Calculated properties

compound & symmetry & system & method & result \\
\hline
RuPdP & F-43m & (110) surface, 9.8 Å film & HSEsol & work function 4.91 eV \\
Hf4TiVN4 & Cm & - & SevenNet-0 (machine-learned potential) & shear modulus (Hill average) 74.21 GPa; Young's modulus (Hill average) 198.4 GPa; highest zone-centre vibration of the computed cell 558.1 cm⁻¹; energy of mixing from Hf2TiN2 and Hf2VN2 in the C2/m structure 5.161 meV/atom; Poisson's ratio (Hill average) 0.337; longitudinal speed of sound in a polycrystal 5.209 km/s \\
monoclinic MnFe$_3$Ni$_6$ & P2$_1$/m & - & r²SCAN & mean distance from Fe to its 12 nearest neighbours 2.512 Å \\
tetragonal Lu$_2$Au$_2$In & P4/mbm & substitutional Cd on the Au site (CdAu), 1 out of 12 & r²SCAN & density of states within about 0.4 eV of the Fermi level 0.498 states/eV per atom \\
(110) tetragonal VPd$_2$Au$_2$ surface & I4/mmm & film thickness 3.9 Å & MS-B86bl & calculated band gap 0.00 eV \\
NpAsS & P4/nmm & - & HSE06 & density of states within about 0.4 eV of the Fermi level 0.256 states/eV per atom; spin polarisation near the Fermi level 54.49 %; largest spin moment on one atom 3.519 μB \\
orthorhombic ScTiCo$_4$Ga$_6$ & Amm2 & - & MACE-MPA-0 (machine-learned potential) & volume 14.3 Å³ per atom \\
monoclinic BaSrGe$_3$ & C2/c & substitutional Bi on the Ge site (BiGe) (site 2 of 3), 1 out of 18 & HSE06 & substitution energy -0.19 eV \\
trigonal Hf$_3$Rh$_2$PdAl$_3$ & P31m & - & r²SCAN+SOC & density of states within about 0.4 eV of the Fermi level 0.439 states/eV per atom \\
tetragonal CaPt$_2$O$_4$ & P4$_2$/mmc & neutral interstitial N (N$_{i}$), 28 atoms per supercell & r²SCAN & density of states within about 0.4 eV of the Fermi level 0.388 states/eV per atom \\
monoclinic sodium hexafluoroscandate & - & substitutional Ti on the Sc site (TiSc), 1 out of 4 & r²SCAN+D3(BJ)-ATM & net spin moment of the cell 1 μB; largest spin moment on one atom 0.774 μB \\
CoSn$_2$ (cobalt distannide) & - & (100)-oriented film, thickness ≈ 13 Å & HSE12s & work function 4.43 eV \\
(110) tetragonal ordered TiIn$_{0.5}$Ga$_{0.5}$ surface & P4/mmm & film thickness 4.1 Å & SevenNet-l3i5 (machine-learned potential) & surface energy 1.18 J/m² \\
(100) tetragonal BaMn$_2$C$_2$ surface & I4/mmm & film thickness 8.9 Å & r²SCAN & calculated band gap 0.00 eV \\
cubic YScZnIn & F$\bar{4}$3m & neutral In vacancy (VIn), 32 atoms per supercell & r²SCAN+SOC & density of states within about 0.4 eV of the Fermi level 0.734 states/eV per atom \\
cubic IrCuAl$_2$ & Fm$\bar{3}$m & neutral Al vacancy (VAl), 32 atoms per supercell & PBEsol & density of states within about 0.4 eV of the Fermi level 0.359 states/eV per atom \\
SrNi$_4$Sn$_2$ & - & (101)-oriented film, thickness ≈ 8 Å & HSE06 & calculated band gap 0.00 eV \\
rhombohedral SiTe (silicon monotelluride) & R$\bar{3}$m & 2D sheet, 1 monolayer & r²SCAN+rVV10 & work function 3.84 eV \\
monoclinic Na$_2$AgBi$_3$ZrS$_8$ & C2/m & - & PBEsol & hole mass (harmonic mean over directions) 0.307 m_e; energy of mixing from Ag3Bi3ZrS8 and Na3Bi3ZrS8 in the R-3m structure 7.728 meV/atom \\
Sc2Te3 & Immm & (010) surface, 8.7 Å film & r²SCAN & surface energy 0.32 J/m² \\
tetragonal CdHgZn$_2$S$_4$ & I$\bar{4}$ & - & Stillinger-Weber (force field) & transverse speed of sound in a polycrystal 2.308 km/s; elastic Debye temperature 273.8 K \\
(11$\bar{2}$0) wurtzite magnesium sulfide surface & P6$_3$mc & film thickness 10.1 Å & LDA & electron affinity 3.49 eV \\
PbPo & Fm-3m & (001) surface, 9.9 Å film & PBEsol & ionization potential 4.46 eV \\
cubic WCr$_2$ & Fd$\bar{3}$m & neutral Cr vacancy (VCr), 24 atoms per supercell & AM05 & density of states within about 0.4 eV of the Fermi level 1.164 states/eV per atom \\